[rev-vdW-DF2] a-SiO2 terminated by OH at an areal density of 4.1 nm⁻², band of the O-H stretch of hydrogen-bonded OH bonded to Hf and Si (one mode per cell) at the reacting site before the step O-H* + O-HfBr3* → (O)2HfBr2* + HBr (earlier: HfBr4 binds at O-H and loses Br as HBr), in-plane cell area of 1.5 nm² (remark: not checked against measurements; one small patch, and a learned potential made the glass): infrared band strength per cell for out-of-plane polarisation = 92 km/mol
[r²SCAN+rVV10] hydroxylated monoclinic HfO2(-111) with terminal and bridging OH densities of 2.3 and 2.3 nm⁻² respectively, band of the torsion of OH bonded to Hf (mixed with the Hf-O stretch of OH bonded to Hf; one mode per cell) at the reacting site before the step O-H* + AlEt3 → O-AlEt2* + C2H6, in-plane cell area of 1.3 nm² (remark: not checked against measurements): infrared band strength per cell for out-of-plane polarisation = 61 km/mol
[rev-vdW-DF2] β-Si3N4(0001) with 6.0 NH2 and 6.0 NH per nm², band of the Si-N stretch of NH bonded to Hf and Si (one mode per cell) at the reacting site after the step N-H* + Hf(NEtMe)4 → N-Hf(NEtMe)3* + HNEtMe, 1.5 nm² cell (remark: not checked against measurements; the product may have lower forms): infrared band strength per cell for out-of-plane polarisation = 55 km/mol
[r²SCAN+rVV10] bare ruthenium (0001) substrate, band of the umbrella of CH3 bonded to N (mixed with the antisymmetric deformation of CH3 bonded to N; 7 modes per cell) at the reacting site after the step Ti(NMe2)4 → Ti(NMe2)3* + NMe2*, in-plane cell area of 1.0 nm² (remark: not checked against measurements; the product may have lower forms): infrared band strength per cell for out-of-plane polarisation = 2.9 km/mol
[r²SCAN+rVV10] bare molybdenum (110) substrate, band of the symmetric Mo-C stretch of CH bonded to two C and two Mo (mixed with the Mo-C stretch of CH bonded to two C and Mo; skeletal bend at CH bonded to two C and two Mo; one mode per cell) at the reacting site before the step C5H5* → C5H4* + H* (earlier: Cp is adsorbed alone), in-plane cell area of 1.1 nm² (remark: not checked against measurements): infrared band strength per cell for out-of-plane polarisation = 0.1 km/mol
[GGA-PBEsol] otherwise H-terminated Si(111), band of the twist of SiH2 bonded to two Si (mixed with the rock of SiH3 bonded to Si; one mode per cell) at the reacting site after the step Si2H6(g) → Si2H5* + H* (at two neighbouring top atoms (bare Si and bare Si)), in-plane cell area of 1.2 nm² (remark: not checked against measurements; the product may have lower forms): infrared band strength per cell for out-of-plane polarisation = 1.8 km/mol
[r²SCAN+rVV10] a-InGaZnO4 terminated by OH at an areal density of 6.9 nm⁻², band of the bend of OH bonded to two Zn (mixed with the bend of OH bonded to Ga and In; the lower in wavenumber of 2 such; one mode per cell) at the reacting site before the step O-H* + O-AlMe2* → (O)2AlMe* + CH4 (earlier: AlMe3 monomer binds at O-H and loses Me as CH4), in-plane cell area of 1.2 nm² (remark: not checked against measurements; one small patch, and a learned potential made the glass; noisy force constants): infrared band strength per cell for out-of-plane polarisation = 8.9 km/mol
[GGA-PBEsol] Ir(111), with a quarter layer of O in fcc hollows (2×2), band of the symmetric C-H stretch of CH2 bonded to C and Ir (one mode per cell) at the reacting site after the step Ru(EtCp)2 → C14H17Ru* + H* (Ru(EtCp)2 dissociates at a C-H bond of an ethyl's CH3), 1.0 nm² cell (remark: not checked against measurements; the product may have lower forms): infrared band strength per cell for out-of-plane polarisation = 0.5 km/mol
[GGA-PBEsol] hydroxyl-terminated α-Al2O3(0001) (15.3 μ-OH/nm²), band of the antisymmetric C-H stretch of CH2 bonded to C and Zn (mixed with the antisymmetric C-H stretch of CH3 bonded to C; one mode per cell) at the reacting site after the step O-SiMe3* + ZnEt2 → O-ZnEt* + SiMe3Et (earlier: SiMe3(NMe2) binds at O-H and loses NMe2 as HNMe2), in-plane cell area of 1.4 nm² (remark: not checked against measurements; another conformer than in r2SCAN+rVV10; the product may have lower forms; rough, from few k-points): total in-plane IR intensity per cell (both components added) = 60 km/mol
[rev-vdW-DF2] AlN(10-10) with NH2 and H coadsorbed one per site on all first-layer Al and N atoms respectively, band of the Al-N stretch of NH2 bonded to Al (the higher in wavenumber of 2 such; one mode per cell) at the reacting site before the step N-H* + HfCl4 → N-HfCl3* + HCl, in-plane cell area of 0.9 nm² (remark: not checked against measurements; less sure, as it couples to atoms that were held): infrared band strength per cell for out-of-plane polarisation = 62 km/mol